{"formula": "tetragonal ZrOTe", "sg": "P4/nmm, No. 129", "xc": "mTASK", "electron effective mass m* [m₀]": 1.02}
{"formula": "WMoS3Se", "sg": "C2/m", "case": "sheet, 2 layers", "xc": "DFT (LDA)", "electron effective mass m* [m₀]": 0.46}
{"formula": "triclinic GaAl₃Mg₂S₄Se₄", "sg": "P1, No. 1", "xc": "DFT-r2SCAN", "electron effective mass m* [m₀]": 0.32}
{"formula": "triclinic HgTeCl", "sg": "P-1, No. 2", "case": "two-dimensional (2D) nanosheet, 1L nanosheet", "xc": "mBEEF", "electron effective mass m* [m₀]": 0.33}
{"formula": "triclinic Sn₄Ge₄SeS₇", "sg": "P1, No. 1", "xc": "r2SCAN+rVV10", "electron effective mass m* [m₀]": 0.35}
{"formula": "orthorhombic Ca₃SrSe₄", "sg": "Imma, No. 74", "xc": "SOGGA", "electron effective mass m* [m₀]": 0.36}
{"formula": "orthorhombic LiNaC₂N₂", "sg": "Pmc2₁, No. 26", "xc": "v2-sregTM", "remark": "doubtful", "electron effective mass m* [m₀]": 1.87}
{"formula": "monoclinic Zn₆S₂SeTe₃", "sg": "Cm, No. 8", "xc": "OFR2", "electron effective mass m* [m₀]": 0.14}
{"formula": "orthorhombic Al₅PAsSb₃", "sg": "Imm2, No. 44", "xc": "SG4", "electron effective mass m* [m₀]": 0.37}
{"formula": "Cs6KNaS4", "sg": "I-42m", "xc": "WC", "electron effective mass m* [m₀]": 0.35}
{"formula": "monoclinic CuSr₂AsO", "sg": "P2₁/m, No. 11", "xc": "SOGGA11", "electron effective mass m* [m₀]": 0.20}
{"formula": "monoclinic CoAsP", "sg": "P2₁/c, No. 14", "xc": "DFT-r2SCAN", "electron effective mass m* [m₀]": 1.10}
{"formula": "monoclinic SbAs₃Se₈", "sg": "Cm, No. 8", "xc": "r2SCAN+D3(BJ)", "electron effective mass m* [m₀]": 0.32}
{"formula": "tetragonal Al₂InNP₂", "sg": "I-4m2, No. 119", "xc": "r2SCAN+SOC", "electron effective mass m* [m₀]": 0.13}
{"formula": "cubic Na₂KP", "sg": "Fm-3m, No. 225", "xc": "DFT (LDA)", "electron effective mass m* [m₀]": 0.10}
{"formula": "trigonal Cd₈Te₃Se₄S", "sg": "P3m1, No. 156", "xc": "DFT-PBEsol", "electron effective mass m* [m₀]": 0.05}
{"formula": "triclinic InSe₃", "sg": "P1, No. 1", "xc": "r2SCAN+D3(BJ)", "electron effective mass m* [m₀]": 0.30}
{"formula": "orthorhombic HgMgS₂", "sg": "Pmc2₁, No. 26", "xc": "DFT-r2SCAN", "electron effective mass m* [m₀]": 0.20}
{"formula": "monoclinic ScY₇O₁₂", "sg": "Pm, No. 6", "xc": "mBEEF", "electron effective mass m* [m₀]": 0.84}
{"formula": "tetragonal LuLiS₂", "sg": "I4₁/amd, No. 141", "xc": "DFT (LDA)", "electron effective mass m* [m₀]": 0.32}
{"formula": "monoclinic BeRbI₃", "sg": "C2/m, No. 12", "xc": "DFT-PBEsol", "electron effective mass m* [m₀]": 0.29}
{"formula": "CsLiTeBr4Cl2", "sg": "C2", "xc": "mBEEF", "remark": "doubtful: the cell isn't fully relaxed", "electron effective mass m* [m₀]": 1.57}
{"formula": "triclinic CuBaO₄", "sg": "P-1, No. 2", "xc": "LDA+U", "remark": "doubtful", "electron effective mass m* [m₀]": 2.71}
{"formula": "monoclinic Ga₄Se₃S", "sg": "C2/m, No. 12", "case": "two-dimensional (2D) nanosheet, 3 ML", "xc": "HISS+SOC", "remark": "doubtful", "electron effective mass m* [m₀]": 0.39}